{"formula": "orthorhombic SrGe2O5", "sg": "#55", "xc": "HSE06", "calculated least direct gap [eV]": 4.27, "calculated band gap with spin-orbit coupling [eV]": 4.21, "density [g/cm³]": 5.62, "energy above competing phases [meV/atom]": 59}
{"formula": "orthorhombic CaPrSi3", "sg": "#63", "case": "(1 3 1) surface plane", "xc": "r2SCAN", "work function [eV]": 3.57}
{"formula": "tetragonal Na5GdMo4O16", "sg": "#88", "xc": "r²SCAN+U", "density [g/cm³]": 4.08, "energy above competing phases [meV/atom]": 0}
{"formula": "cubic Pt3Bi2S2", "sg": "#199", "xc": "Boltzmann equation in r²SCAN", "mean width of the phonons, as a share of their frequency, at 300 K by the Boltzmann equation in r2SCAN [%]": 8.40}
{"formula": "orthorhombic MgZr8", "sg": "#63", "case": "spin-orbit: if heavy", "xc": "isotropic Eliashberg theory in r²SCAN", "superconducting temperature by isotropic Eliashberg theory [K]": 2.0}
{"formula": "Hf3PtN", "sg": "Pnma", "case": "(010) surface", "xc": "r2SCAN", "surface energy [J/m2]": 2.28}
{"formula": "θ-Ni2Si", "sg": "#194", "case": "(10-12) surface plane, non-spin-polarized", "xc": "r2SCAN", "surface energy [J/m2]": 1.96}
{"formula": "Ag3GeO4", "sg": "P-43n", "xc": "r2SCAN", "density [g/cm³]": 6.98, "energy above competing phases [meV/atom]": 21, "cohesive energy [eV/atom]": 3.74, "states at Fermi level [per eV per atom]": 0.34}
{"formula": "Hf2ZrSi2", "sg": "P4/mbm", "xc": "r2SCAN", "root-mean-square Fermi velocity [10⁵ m/s]": 3.73, "plasma frequency along a [eV]": 3.50, "plasma frequency along b [eV]": 3.50, "plasma frequency along c [eV]": 4.10}
{"formula": "In5As3S3", "sg": "Pmm2", "xc": "r2SCAN", "magnetic moment [μB/atom]": 0.00}
{"formula": "monoclinic AgCuNiSnO4", "sg": "#10", "xc": "r2SCAN", "formation energy [eV/atom]": -1.12}
{"formula": "monoclinic In2V2O7", "sg": "#12", "case": "(2 0 -1) surface plane", "xc": "r2SCAN", "surface energy [J/m2]": 0.89}
{"formula": "orthorhombic HoCrO3", "xc": "r2SCAN", "shear modulus [GPa]": 108, "Young's modulus [GPa]": 277}
{"formula": "RbIO2F2", "sg": "Pca21", "case": "(110) surface", "xc": "r²SCAN+rVV10", "surface energy [J/m2]": 0.35}
{"formula": "Cu6MnTaSe8", "sg": "F-43m", "xc": "HSE06", "calculated band gap [eV]": 0.55}
{"formula": "cubic MgB6", "sg": "#221", "xc": "Meep, on r²SCAN with the gap of HSE06", "wire-grid extinction ratio at 365 nm [dB]": 5.7, "wire-grid transmittance at 365 nm [%]": 87}
{"formula": "rhombohedral V8Rh", "sg": "#148", "xc": "PBEsol", "phonon-limited resistivity at 300 K along the best direction [μΩ cm]": 19.99, "ratio of the highest to the lowest resistivity by direction": 1.10, "phonon-limited resistivity at 77 K by Ziman's formula [μΩ cm]": 2.04, "rise of the phonon-limited resistivity with temperature at 300 K [% per K]": 0.392, "Drude lifetime of the electrons at 300 K [fs]": 8.5, "plasma energy in PBEsol [eV]": 5.29}
{"formula": "YHf2N3", "sg": "P63/mmc", "xc": "r2SCAN", "density [g/cm³]": 10.70, "energy above competing phases [meV/atom]": 121, "cohesive energy [eV/atom]": 7.04, "states at Fermi level [per eV per atom]": 0.24}
{"formula": "orthorhombic CrMnB2", "sg": "#38", "xc": "r2SCAN", "bulk modulus [GPa]": 259}
{"formula": "rhombohedral Ba3Lu4O9", "sg": "#155", "xc": "r2SCAN", "bulk modulus [GPa]": 118}
{"formula": "Ta5W3", "sg": "P4/mmm", "case": "(001) surface", "xc": "r²SCAN+rVV10", "surface energy [J/m2]": 3.20}
{"formula": "orthorhombic K2Cd3Te4", "sg": "#62", "xc": "HSE06", "calculated band gap [eV]": 2.36, "expt.": "K2Cd3Te4 (phase not stated): band gap 2.26 eV"}
{"formula": "Li4CuGa3", "sg": "R3m", "case": "spin-orbit: if heavy", "xc": "r²SCAN with the coupling to phonons", "Sommerfeld coefficient γ in r2SCAN, with any correction for spin-orbit coupling [mJ/(mol K²)]": 5.88}
{"formula": "Mg2HgTe3", "sg": "Imm2", "case": "temperature: 300, mass of: Hg, mass: 24.3", "xc": "Boltzmann equation in r²SCAN+rVV10, with Hg's mass set to 24.3", "share of the lattice thermal conductivity that is tunnelling between modes at 300 K by the Boltzmann equation in r2SCAN, with one element's mass changed [%]": 2.69, "share of the heat-carrying phonons' scattering that is by four-phonon collisions at 300 K by the Boltzmann equation in r2SCAN, with one element's mass changed [%]": 31.0, "free path beyond which half of the heat is carried at 300 K by the Boltzmann equation in r2SCAN, with one element's mass changed [nm]": 102.2, "lattice thermal conductivity along a at 300 K by the Boltzmann equation in r2SCAN, with one element's mass changed [W/(m K)]": 4.43, "lattice thermal conductivity along b at 300 K by the Boltzmann equation in r2SCAN, with one element's mass changed [W/(m K)]": 3.38, "lattice thermal conductivity along c at 300 K by the Boltzmann equation in r2SCAN, with one element's mass changed [W/(m K)]": 3.69}